Calculated properties

When a (0001) film of Li5In4 (about 9 Å thick ({111} on the underlying cubic axes), with Cd for the outermost Li) is calculated with r2SCAN (remark: doubtful), the N(E) within ~0.2 eV of EF is 0.207 states/eV per atom.